Task: estimate the DFT (r2SCAN) result for ordered Mg0.8Cd0.2S in I-4m2, tetragonal.
Answer: heat of formation -1.48 eV atom⁻¹

Q: What does hybrid DFT (HSE06) give for Ga2In2P3As in R3m, rhombohedral (remark: doubtful: it includes the strain energy of another functional's geometry)?
A: The heat of formation is -0.39 eV atom⁻¹.